Calculated properties

| Crystal | System | Theory | Remark | Log10 of the uptake rate on W(110) over that on Si3N4 (250 °C) | Log10 of the uptake rate on W(110) over that on Si3N4 (400 °C) | Log10 of the uptake rate on W(110) over that on Si3N4 (550 °C) |
|---|---|---|---|---|---|---|
| bare W(110) surface versus an amorphous Si3N4 surface with 4.3 NH2 per nm² and 4.3 NH per nm² | initial uptake of WOCl4 with no inhibitor, precursor at 10 Pa | transition-state theory on optB88-vdW//r²SCAN+rVV10 (no better than guessing on published processes) | r2SCAN+rVV10 missed its lab check on sticking probabilities; first steps on ideal surfaces, not a film's selectivity; one patch of a glass that a learned potential made; the slab has a lower form; this approach missed its lab check on selectivity; uptake on W(110) may be too high | 0.0 | 0.0 | 0.0 |